First-principles data

When In3GaV4O16 in C2 is calculated with B1WC (remark: doubtful: it includes the strain energy of another functional's geometry), the energy of mixing from InVO4 and GaVO4 in the P2/c structure is 11.49 meV/atom.
We ran SCAN+rVV10 on InGaV2O8 in P2 (remark: doubtful: it includes the strain energy of another functional's geometry) and found that its energy of mixing from InVO4 and GaVO4 in the P2/c structure is 16.52 meV/atom.
We ran PBEsol+U on InGa3V4O16 in C2 (remark: doubtful: it includes the strain energy of another functional's geometry) and found that its energy of mixing from InVO4 and GaVO4 in the P2/c structure is 12.65 meV/atom.